Simulation summary

Q: What does transition-state theory on r²SCAN+rVV10 give for tetrakis(dimethylamido)hafnium adsorbed on a full inhibitor layer of bis(dimethylamino)dimethylsilane (bound by SiMe2(NMe2)2 + H* → SiC4H12N* + C2H7N; 2.1 per nm²) on amorphous SiO2 with 4.1 OH per nm² (1.45 nm² cell) (remark: not checked against measurements; one patch of a glass that a learned potential made; the slab has a lower form; with estimated vibrations)?
A: The 150 °C rate constant for desorption as the intact molecule, as log10(k/s⁻¹) is 11.8.